Simulation summary

* In₂GaBNP₃ (space group P1, #1): r²SCAN average nearest-neighbor distance for indium atoms 2.263 Å